tetragonal SnS2 (stannic sulfide) (#122), (1 1 0) face, 6.5 Å thick film by PBE+D3 (remark: doubtful: it includes the strain energy of another functional's geometry) → surface energy 0.69 J/m2
rhombohedral TiTaCN (#160), point defect B_C, 1/7 substitution by PBEsol → substitution energy 0.58 eV
triclinic Bi2Sb2Te5Se (#1), point defect Va_Te (q = 0) (site 3 of 5), calculated in a cell of 30 atoms by PBEsol0 → computed widest gap near the Fermi level 1.258 eV, computed gap between filled and empty levels 1.258 eV
zincblende gallium monophosphide (1 1 0), 3.8 Å thick film by revPBE (remark: doubtful: it includes the strain energy of another functional's geometry) → surface energy 0.50 J/m2 [experimental value: surface energy 1.5 J/m² (single crystal, (110) face, indentation bend fracture)]
rhombohedral InAlO3 (#161) by r2SCAN → volume 10.2 Å³/atom
IrPtGeSi (P21/m), (010) surface, 5.4 Å film by LDA → work function 4.82 eV
sudburyite (PdSb) (P63/mmc), (11-20) surface, 8.1 Å film by PET-OMAD-S (machine-learned potential) → surface energy 0.86 J/m2
orthorhombic MgCdS2O8 (#38) by r2SCAN → lattice constant a 6.550 Å, lattice constant b 6.555 Å, lattice constant c 6.568 Å
ScPdSb, slab cut parallel to the (110) plane, about 9 Å thick, orientation given in the ordered crystal's axes, with tantalum in place of the outermost antimony by PBE → work function 3.81 eV
Ti4S2Se3Te3 (P3m1), As substituting for Te (site 3 of 3), 1 in 9 by PBE+D3(BJ) → substitution energy 1.06 eV
orthorhombic CoNi2Si6 (#71), point defect Co_Ni (q = 0), calculated in a cell of 36 atoms by PBEsol → mean outward shift of the defect site's first shell of neighbours -0.023 Å, largest shift of a host atom 0.025 Å
orthorhombic VNb2TaO8 (#35), point defect Va_Nb (q = 0) (site 2 of 2), 24-atom cell, μ_i = μ_i(pure element) by PBEsol → formation energy 3.20 eV
PbSiGe10 (P1) by SCAN → formation energy 0.21 eV/atom
orthorhombic ordered InP0.6Sb0.4 (#44) by PBEsol+D3(BJ) (remark: doubtful: it includes the strain energy of another functional's geometry) → formation energy -0.05 eV/atom
monoclinic IrPtPd2Si4 (#6), point defect O_i (q = 0), 32-atom cell, μ_i = μ_i(pure element) by PBEsol → formation energy -0.96 eV
tetragonal Zr2SiGeO8 (#82) by rev-vdW-DF2 → volume 10.3 Å³/atom
orthorhombic HfSnO4 (1 0 0) (#65), 6.8 Å thick film by HSE06@PBE → ionization potential 8.95 eV
cubic NiAs2 (nickel diarsenide) (#225), (3 1 1) face, 8.8 Å thick film by RPBE → work function 4.42 eV
rhombohedral ordered GaP0.5Sb0.5 (11-20) (#160), 8.1 Å thick film by LDA → surface energy 0.64 J/m2
chalcopyrite In0.5Ga0.5P (1 1 0), 4.0 Å thick film by PBE → electron affinity 3.67 eV
orthorhombic AlCu (0 0 1) (#59), 10.3 Å thick film by r2SCAN → density of states within about 0.2 eV of the Fermi level 0.326 states/eV per atom
orthorhombic ordered W0.5Mo0.5N (1 0 0) (#44), 7.1 Å thick film by rev-vdW-DF2 → density of states within about 0.2 eV of the Fermi level 0.638 states/eV per atom
rutile magnesium difluoride (0 0 1) (#136), 10.7 Å thick film by PBEsol → ionization potential 7.82 eV
ZrSnS4 (P2/m), sheet, 1 layer by rev-vdW-DF2 → cleavage energy 0.35 J/m2